compound & space group & system & theory & remark & result \\
\hline
zinc-blende AlP & F-43m & Se on P's site & DD-RSH-CAM & a further charge may be stable; this method missed its lab check & highest stable charge q 1 e; lowest stable charge state 0.00 e \\
interstitial hydrogen close to the interface of SiO₂ with the (1-100) face of 4H-SiC & - & 1.7 Å deep in a-SiO₂ from interface 1, 1 O bonded in charge state +1, 1 O bonded in charge state -1, E_F = VBM of 4H-SiC, H₂-molecule chemical potential & HSE06 & one site in one model; not checked against measurements & formation energy for a defect charge of +1 -0.97 eV \\
β-Si₃N₄(0001) slab terminated by 6.0 NH₂ and 6.0 NH per square nanometer of surface & - & Hf atom (in a molecule with no bond to the surface; bonded to 3 N and 5 C) of intact adsorbed HfCp(NMe2)3, θ = 0.67 nm⁻² & r²SCAN ΔSCF on r²SCAN+rVV10 geometries & not checked against measurements; less sure for a transition metal in a compound & hafnium 4f7/2 binding energy minus that of hafnium bonded to 3 nitrogen and 5 carbon atoms in gaseous HfCp(NMe2)3 -0.69 eV; initial-state part of the Hf 4f7/2 shift (relative to Hf bonded to 3 N and 5 C in gaseous HfCp(NMe2)3) 0.00 eV; final-state (screening) part of the Hf 4f7/2 shift (relative to Hf bonded to 3 N and 5 C in gaseous HfCp(NMe2)3) -0.69 eV \\
N diffusion into the Mo(110) surface & - & most weakly bound N adatom at a coverage of 10.7 atoms/nm² (6 per cell), the rest remaining adsorbed, from its most stable surface site to its most stable subsurface site within 2.15 Å of the surface & r²SCAN+rVV10 on rescaled rev-vdW-DF2 geometries & not checked against measurements; the saddle leads to a state with another adatom moved; not the effective barrier, as the route passes a lower minimum that would trap the atom & transition-state energy relative to the initial state, excluding zero-point energy 1.47 eV \\
Hf(cyclo[CCHCHCHCH])(N(CH3)2)3 adsorbed on Hf/N-terminated HfN(100) & - & - & rev-vdW-DF2 & this method missed its lab check; an adsorbate's ring lies on the surface, and has nearly left its metal & reaction energy to form it from solid hafnium and gaseous CH₄, NH₃ and H₂ 5.85 eV \\
near-interface V_O at the 4H-SiC(0001)/Al₂O₃ interface & - & 0.5 Å into the amorphous Al2O3 from interface 2, the C face, (000-1), of 4H-SiC against Al2O3, total charge +1, reaction: H in the O vacancy → the vacancy + H on a nearby anion & HISS & one path at one site in one model; the reactants have a lower arrangement; the products have a lower arrangement; not checked against measurements & total-energy change from initial to final state 2.02 eV \\
oxygen interstitial (O_i) in a-In-Ga-Zn-O with In:Ga:Zn = 3:1:1 & - & mean over 3 sites with 2 In + 1 Ga + 1 Zn around the defect's anion, Fermi level at the conduction band minimum, against ½O2 & HSE06 & a learned potential made the glass; not checked against measurements, and a related check on crystals missed & energy of formation for charge state -2 -0.32 eV \\
bare Ge(100), with buckled dimers (p(2×2)) & - & F atom (bonded to C; one of 3 alike) of intact adsorbed CF3COOH, coverage 0.78 per nm² & r²SCAN ΔSCF on r²SCAN+rVV10 geometries & not checked against measurements & F 1s binding energy shift relative to F bonded to C in gas-phase CF₃COOH -2.21 eV; initial-state component of the F 1s binding energy shift with respect to F bound to C in gaseous CF₃COOH -0.64 eV; electronic relaxation part of the fluorine 1s XPS shift, referenced to F attached to C in CF₃COOH vapour -1.57 eV \\
vanadium disilicide & P6₂22, No. 180 & unsupported (0001) film with a thickness of 1.9 nm, made, conduction along [11-20] at 300 K, 9 atomic planes thick & PBEsol on rescaled r²SCAN geometries & not checked against measurements & width-normalized ballistic conductance 9.25 G₀/nm; conductance per unit cross-section in the ballistic limit 0.378 ×10¹⁵ S/m²; ballistic conductance per area normalized to the bulk value 0.879; conductivity relative to bulk at the same constant relaxation time 0.787; majority-spin fraction of the ballistic conductance 48 % \\
adsorbate-free monoclinic HfO₂(-111) & - & one impact of a neutral 25 eV Ar atom, at 30° polar incidence onto a 0 K slab, trajectory passing 1.97 Å from O 1.0 Å below the top and 0.48 Å from Hf 1.5 Å below the top, evaluated at the projectile's force maximum & r²SCAN & not checked against measurements; one trajectory, not a mean & potential energy relative to the slab at rest and the projectile at infinity 17.48 eV \\
bare InP(110) & - & Cl atom (bonded to Mo; Cl-Mo 2.42 Å) of intact adsorbed MoO2Cl2, coverage 0.68 per nm² & r²SCAN+rVV10 & - & vertical offset Δz from the highest non-H atom of the pre-adsorption surface 2.5 Å \\
OH⁻ attack on a Si(GeH₃)(SiH₃)(OH)-GeH₃ cluster representing SiGe with Si–Ge bond rupture in aqueous medium & - & with 3 extra explicit water molecules and 1 M etchant, via an associative route & B3LYP-D4/C-PCM & this method missed its lab check; ωB97M-V's barriers for Ge and SiGe are far above those from measured etch rates & ΔG at 25 °C from the lower to the upper of the two points defining the ωB97M-V barrier 70.2 kJ/mol \\
sinoite (disilicon dinitride oxide) & - & Sb_Si center, spin-polarized, total moment 1 μB at charge state -2 and 0 μB at charge state -3, not the lowest-energy structure but a metastable one at charge state -3 & HISS & one charge is never the lowest (negative U); the same atoms are lower as another defect; such barriers missed their lab check, and real ones can be far lower & E_b,n (classical, CC diagram, q = -2 before capture) 0.01 eV; Marcus barrier for conduction-band electron capture by the -2 charge state 0.00 eV \\
reaction Al(Me-amd)Cl* → Al(Me-amd)* + Cl* on Al/Cu-terminated η2-CuAl(001) (axes b < c < a) & - & Me-amd: N,N'-dimethylacetamidinate & harmonic transition-state theory on optB88-vdW//rev-vdW-DF2 & the same calculation in rev-vdW-DF2 missed its lab check on barriers & lg(k_fwd/s⁻¹) at 200 °C 1.0; lg(k_fwd/s⁻¹) at 300 °C 3.5; lg(k_fwd/s⁻¹) at 400 °C 5.2; log10 of the backward rate constant in site⁻¹ s⁻¹ at 300 °C and unit coverages 9.4 \\
the gas-phase protolysis WO2Cl2 + HN(CH3)2 → WO2(N(CH3)2)Cl + HCl & - & - & ωB97X-D3(BJ) & - & ΔS of reaction at 1 bar and 298 K -19.1 J/(mol K); reaction zero-point energy change ΔE_ZPE -12.1 kJ/mol \\
IGZO & - & lattice O atom given an initial recoil energy, layered Ga/Zn-ordered phase, b < a < c, coordinated to 1 Ga + 3 In, 182 atoms, T = 0 K, direction about 3° from [001] at 56° to the closest bond, passing 1.7 Å from the O atom 4.5 Å along the path, one run at 15.7 eV recoil & r²SCAN molecular dynamics & may be off, as a trajectory didn't conserve energy well & PE at 311.51 fs, referenced to the perfect lattice 8.81 eV; PE at 469 fs, referenced to the perfect lattice 7.83 eV \\
amorphous In-Ga oxide (In:Ga = 1:5) & - & O atom (neighbours Ga at 1.84 Å (which has 4 O), Ga at 1.90 Å (5 O), In at 2.13 Å (5 O)), defect-free, quenched sample 5, 1 eV broadening, energy scale calibrated to ZnO's measured peak & r²SCAN with a full core hole & such values missed their lab check; a learned potential made the glass & leading-edge position of the O K-edge XAS at σ_abs = 0.25 Mb 532.70 eV; centre of gravity of the oxygen K-edge X-ray absorption spectrum over 528–548 eV 538.29 eV; O K-edge XANES peak energy (peak 1 of 2) 534.6 eV; position of the 2nd of 2 oxygen K-edge absorption peaks 536.3 eV \\
α-cristobalite SiO₂(101) slab carrying 4.9 OCH₃ per nm² of surface & - & S atom (in C2H5S; bonded to C, and to C of the surface; accepting an H bond from O) of reacted EtSH (split into C3H8S (with CH3 from the slab, with no bond to the surface) and H (on O)), θ = 0.61 nm⁻² & PBEsol ΔSCF on r²SCAN+rVV10 geometries & its lab check passed, but had no case like this; other products may be lower & S 2p3/2 BE (vs. E_vac of the adsorbate-free surface, one-point calibration to experiment) 168.18 eV \\
Ru(0001), with a quarter layer of O in hcp hollows (2×2) & - & band of the antisymmetric C-H stretch of CH3 bonded to N (the 2nd highest in wavenumber of 3 such; 2 modes per cell) at the reacting site after the step Hf(NMe2)4 → Hf(NMe2)3* + NMe2*, 1.0 nm² cell & rev-vdW-DF2 & such values missed their lab check in r2SCAN+rVV10; the product may have lower forms & harmonic freq. (intensity-weighted avg.) 2912 cm⁻¹ \\
amorphous ZnSnO3 & - & one H2 molecule, at one cell's bottleneck, centred 1.38 Å from the nearest atom of the undisturbed glass, closest contact H to Zn 1.87 Å, at the transition state & r²SCAN+rVV10 & a learned potential made the glass; bonds of the glass change; for the intact gas, which may also react with the glass; the gas reacts beyond the saddle; the energy may include a settling of the glass & net Bader charge on the molecule 0.04 e; bond length r of the molecule 0.762 Å; largest shift in position of a host atom 1.05 Å; host strain energy 1.02 eV \\
W-doped InGaZnO₄ (R3m, 4% of In sites, 4.9×10²⁰ cm⁻³) & - & Ga and Zn on distinct layers, neutral supercell dopants, host r2SCAN lattice constants, 3m site symmetry, SOC neglected & r²SCAN & not checked against measurements; dopant states pin the Fermi level, so the carrier count is an estimate & E_F − E_C (rigid-band approximation, undoped host at the same electron concentration) 0.659 eV; density of states at E_F with the host bands unperturbed and E_F shifted to give the same electron concentration 9.7e+20 per eV per cm³ \\
4H-silicon carbide & P6₃mc, No. 186 & P incorporated on the Si sublattice paired with vanadium incorporated on the Si sublattice, 4H polytype, charge 0, spin 1, on the quasi-cubic site of Si and the quasi-cubic site of Si, about C1 symmetry, nucleus: C with 3 Si at 1.84 to 1.85 Å and 1 V at 2.05 Å, 2.05 Å from the atom with the most spin & PBEsol on HSE06 geometries & - & ¹³C isotropic hyperfine parameter a_iso -12.2 MHz; b(¹³C) (where A∥ = a + 2b) 0.48 MHz; Voronoi atomic spin population ρ 0.007 electrons \\
the reaction SiCl2OC(CH3)(CHC(CH3)(O))* → acac* + SiCl2* on Co/Si-terminated CoSi2(110) & - & acac: acetylacetonate & harmonic transition-state theory on r²SCAN+rVV10//rev-vdW-DF2 & the same calculation in rev-vdW-DF2 missed its lab check on barriers & lg(k_fwd/s⁻¹) at 200 °C 7.0; lg(k_fwd/s⁻¹) at 300 °C 8.1; lg(k_fwd/s⁻¹) at 400 °C 8.8; log10 of the backward rate constant in site⁻¹ s⁻¹ at 300 °C and unit coverages 9.9 \\
an extra Mn atom in organosilicate glass (SiCOH) with CH2 as a quarter of its bridges & - & charge +1, mean over cells & HSE06 on r²SCAN geometries & not checked against measurements; the glass is a bond-switching model; a lower path may be missing & diffusion barrier for 10 Å of travel starting at the global-minimum site 0.90 eV \\
atomic H adsorbed on Si-terminated MnP-type RhSi(011) (axes b < a < c) precovered with 4.4 PF3 per nm² & - & in-plane cell area 1.58 nm² & optB88-vdW//rev-vdW-DF2 & the same calculation in rev-vdW-DF2 missed its lab check on clean surfaces & E_form (ref. H₂(g)) -0.29 eV; ΔE_ads relative to the clean surface (positive = weaker adsorption) 0.02 eV \\
reaction TaH(NH3)Cp2* → Ta(NH3)Cp2* + H* on N-terminated ε-TaN(10-11) & - & - & harmonic transition-state theory on r²SCAN+rVV10//rev-vdW-DF2 & the same calculation in rev-vdW-DF2 missed its lab check on barriers; an adsorbate's ring lies on the surface, and has nearly left its metal; the barrier may be far too high, as the path may not begin at the reactant's lowest pose & lg(k_fwd/s⁻¹) at 200 °C 7.4; lg(k_fwd/s⁻¹) at 300 °C 8.2; lg(k_fwd/s⁻¹) at 400 °C 8.8 \\
Si(110) with adsorbed H covering the rest of the surface & - & band of the Si-Si stretch of SiH3 bonded to Si (mixed with the Ge-Si stretch of SiH2 bonded to Ge and Si; one mode per cell) at the reacting site after the step Si2H6(g) → Si2H5* + H* (at two bonded surface atoms (bare Ge and bare Ge)), in-plane cell area of 1.3 nm² & r²SCAN+rVV10 & not checked against measurements; the product may have lower forms & IR intensity per cell with the field normal to the surface 0.7 km/mol \\
aluminum nitride & - & nearest-neighbor Si_Al–Zr_Al pair, charge +1, spin 1/2, about C1 symmetry, nucleus: N with 1 Si at 1.73 Å, 2 Al at 1.91 to 1.92 Å and 1 Zr at 2.16 Å, 2.16 Å from the atom with the most spin & HSE06 & - & l = 1 component of the spin population in the atom's PAW sphere 0.005 electrons \\
the aqueous cleavage of the Nb-O bond of NbO(OH)2-ONbO(OH)2 (a cluster model of Nb2O5) by H2O2 (keeping its O-O bond) & - & 3 further explicit waters, etchant at 1 mol/L, a path on which the metal first binds the new group & ωB97M-V/SMD//B3LYP-D4 & this method missed its lab check; includes the metal's uptake of water; the metal may hold too few waters; forms with a further bridge, which can be much lower, were left out & reactant complex (RC) electronic energy relative to infinitely separated reactants -111.9 kJ/mol; IM2 electronic energy vs. isolated reactants (non-water ligand added to metal, target bond unbroken) -103.3 kJ/mol; electronic energy ΔE of the third TS (transfer of H) measured from the isolated reactants -88.0 kJ/mol \\
baddeleyite (zirconia) & - & Zn_Zr center, μ_tot(q = 0) = 0 μB, μ_tot(q = -1) = 1 μB & HSE06 & one charge is never the lowest (negative U); one vibration describes it poorly; from an extrapolated curve; such barriers missed their lab check, and real ones can be far lower & E_b,n (classical, CC diagram, q = 0 before capture) 0.03 eV; Marcus barrier for conduction-band electron capture by the 0 charge state 0.00 eV \\
amorphous In2O3 & - & O atom (bonded to 4 In at 2.07 to 2.49 Å), defect-free, quenched sample 5 & HSE06 on r²SCAN geometries & such values missed their lab check; a learned potential made the glass & C_Q (e²qQ/h) of ¹⁷O -1.40 MHz \\
Si monovacancy near the interface between Si₃N₄ and Si(001) & - & 9.3 Å into Si from interface 1, 4-fold Si-coordinated site & r²SCAN & one site in one model; a nearby site is lower; a lower state of another sort isn't counted; the same calculation in HSE06 missed its lab check & Hubbard U of the defect level, U_eff, with q = +1 as the middle charge state 0.33 eV \\